Computed values

Calculations on pseudobrookite CoTi2O5 with HSE06 hybrid DFT yield a calculated E_gap of 3.25 eV.
With r2SCAN+rVV10, we obtain for MgSiAsP (I2_12_12_1, orthorhombic) a shear modulus of 34 GPa and a Young modulus of 89 GPa.
With r2SCAN+rVV10, we obtain for Be4Te3Se (I-42m, tetragonal) a net magnetization of 0.00 Bohr magnetons per atom.
Calculations on CuCrO4 (Cmcm, orthorhombic) with r2SCAN+U+rVV10 yield an enthalpy of formation of -1.34 eV per atom.